At the GGA-PBEsol level, a (110) slab of ErPd2Sn (about 9 Å thick, with La for the outermost Er) (remark: doubtful) shows a near-Fermi-level density of states (DOS, window half-width ≈ 0.2 eV) of 1.479 states/eV per atom and a near-E_F spin polarization of -57.66 %.
At the HSE level, the (1 0 0) facet of Sr2Ni3 [Immm] (4.2 Å film) shows a near-Fermi-level density of states (DOS, window half-width ≈ 0.2 eV) of 0.765 states/eV per atom.
At the HSE level, PtAg3 [Pm-3m] shows a near-Fermi-level density of states (DOS, window half-width ≈ 0.2 eV) of 0.251 states/eV per atom and a Fermi-surface average of v_F of 11.34 10⁵ m/s.
According to r2SCAN+rVV10, the (0 1 0) facet of V2FePt3 [Cmmm] (11.3 Å film) (remark: not the ground state; doubtful) has a near-Fermi-level density of states (DOS, window half-width ≈ 0.2 eV) of 0.826 states/eV per atom, a near-E_F spin polarization of -21.28 % and a maximum local spin moment of 3.122 Bohr magnetons.
According to MS-B86bl, the (0001) facet of IrPt3Sb8 [R-3] (3.7 Å film) has a near-Fermi-level density of states (DOS, window half-width ≈ 0.2 eV) of 0.504 states/eV per atom.
According to r2SCAN+SOC, the (1 1 0) facet of LaCu2 [I4_1/amd] (12.7 Å film) has a near-Fermi-level density of states (DOS, window half-width ≈ 0.2 eV) of 0.678 states/eV per atom.
At the GGA-PBEsol level, ScHf2Rh4Zn [R-3m] shows a near-Fermi-level density of states (DOS, window half-width ≈ 0.2 eV) of 0.595 states/eV per atom.
According to HSE, the (1 0 0) facet of SrCoSi [P4/nmm] (9.7 Å film) has a near-Fermi-level density of states (DOS, window half-width ≈ 0.2 eV) of 0.536 states/eV per atom.
According to rev-vdW-DF2, the (10-11) surface of Ir3Sn4 [R-3m] (10.7 Å film) (remark: doubtful) has a near-Fermi-level density of states (DOS, window half-width ≈ 0.2 eV) of 0.530 states/eV per atom.
According to HISS, the (1 0 0) facet of TiCo [Pnma] (5.2 Å film) has a near-Fermi-level density of states (DOS, window half-width ≈ 0.2 eV) of 0.250 states/eV per atom.
At the mBEEF level, the (1 0 0) facet of Nb2Pd [Fmmm] (7.2 Å film) shows a near-Fermi-level density of states (DOS, window half-width ≈ 0.2 eV) of 0.942 states/eV per atom.
According to r2SCAN+SOC, the (1 0 1) facet of Zr4AlAs [P4/mcc] (4.2 Å film) has a near-Fermi-level density of states (DOS, window half-width ≈ 0.2 eV) of 1.174 states/eV per atom.
According to HISS, Pd5Ni [P4/mmm] has a near-Fermi-level density of states (DOS, window half-width ≈ 0.2 eV) of 0.393 states/eV per atom, a near-E_F spin polarization of -58.87 % and a maximum local spin moment of 1.468 Bohr magnetons.
According to GGA-PBEsol, the (11-20) facet of VTa2NbC4 [R3m] (4.6 Å film) has a near-Fermi-level density of states (DOS, window half-width ≈ 0.2 eV) of 0.637 states/eV per atom.
According to TM, the (10-10) facet of Mg3Ir2PtIn3 [P-62m] (6.6 Å film) (remark: doubtful) has a near-Fermi-level density of states (DOS, window half-width ≈ 0.2 eV) of 0.537 states/eV per atom.
According to HISS, the (1 0 0) facet of TaMo6 [I4/mmm] (6.3 Å film) (remark: doubtful: the cells may differ in a second way, such as a distortion that only some of them made, so their differences needn't come from the stated change) has a near-Fermi-level density of states (DOS, window half-width ≈ 0.2 eV) of 0.585 states/eV per atom.
According to r²SCAN, the (1 0 0) facet of PtNi3Al4 [I4/mmm] (10.3 Å film) has a near-Fermi-level density of states (DOS, window half-width ≈ 0.2 eV) of 0.494 states/eV per atom.
According to r²SCAN, the (11-20) facet of IrCo2 [P-6m2] (6.5 Å film) (remark: not the ground state) has a near-Fermi-level density of states (DOS, window half-width ≈ 0.2 eV) of 0.823 states/eV per atom, a near-E_F spin polarization of -44.28 % and a maximum local spin moment of 2.244 Bohr magnetons.
According to AM05, HfCoNiIn [F-43m] has a near-Fermi-level density of states (DOS, window half-width ≈ 0.2 eV) of 0.839 states/eV per atom, a Fermi-surface average of v_F of 3.220 10⁵ m/s and a maximum local spin moment of 0.000 Bohr magnetons.
According to r²SCAN, the (1 1 0) facet of Pt2PdCu3 [P4/mmm] (3.9 Å film) has a near-Fermi-level density of states (DOS, window half-width ≈ 0.2 eV) of 0.967 states/eV per atom.
According to r²SCAN, the (1 0 0) facet of CaIrPtSi2 [P4/nmm] (4.1 Å film) has a near-Fermi-level density of states (DOS, window half-width ≈ 0.2 eV) of 0.272 states/eV per atom.
According to HISS, the (1 0 0) facet of SrRhGe3 [I4mm] (4.4 Å film) has a near-Fermi-level density of states (DOS, window half-width ≈ 0.2 eV) of 0.475 states/eV per atom.
At the HSE level, LuCoH3 [Cmcm] shows a near-Fermi-level density of states (DOS, window half-width ≈ 0.2 eV) of 0.089 states/eV per atom.
At the r2SCAN+D3(BJ)-ATM level, the (11-20) facet of YGaGe [P3m1] (6.2 Å film) (remark: doubtful: the cell's symmetry or starting geometry may have kept it from a lower structure) shows a near-Fermi-level density of states (DOS, window half-width ≈ 0.2 eV) of 0.533 states/eV per atom.
At the HSE level, the (0 1 0) facet of VNi2Ge [P2_1/m] (7.6 Å film) shows a near-Fermi-level density of states (DOS, window half-width ≈ 0.2 eV) of 0.405 states/eV per atom.
According to GGA-PBEsol, Heusler ScPd2Sn has a near-Fermi-level density of states (DOS, window half-width ≈ 0.2 eV) of 0.482 states/eV per atom and a Fermi-surface average of v_F of 4.939 10⁵ m/s.
According to HSE, the (010) surface of Sc2PtPdGa4 [Amm2] (10.6 Å film) has a near-Fermi-level density of states (DOS, window half-width ≈ 0.2 eV) of 0.409 states/eV per atom.
At the r²SCAN level, the (001) surface of SiSn [I213] (10.7 Å film, hydrogen-capped) shows a near-Fermi-level density of states (DOS, window half-width ≈ 0.2 eV) of 0.095 states/eV per atom and a surface energy referenced to the bulk and molecular H2 of 0.001 J m⁻².
At the r²SCAN level, the (10-10) facet of Zr3Ir2RhGa3 [P-62m] (18.6 Å film) (remark: doubtful) shows a near-Fermi-level density of states (DOS, window half-width ≈ 0.2 eV) of 0.543 states/eV per atom.
According to GGA-PBEsol, the (10-10) surface of La2Rh3Ge [P63/mmc] (4.9 Å film) has a near-Fermi-level density of states (DOS, window half-width ≈ 0.2 eV) of 1.034 states/eV per atom.
According to r²SCAN, a (11-20) film of LaScNi2Si2 (about 8 Å thick (on the ordered crystal's own axes)) has a near-Fermi-level density of states (DOS, window half-width ≈ 0.2 eV) of 0.492 states/eV per atom.
According to HSE, the (1 0 0) facet of Y2Pt2In [P4/mbm] (11.5 Å film) (remark: doubtful) has a near-Fermi-level density of states (DOS, window half-width ≈ 0.2 eV) of 0.450 states/eV per atom.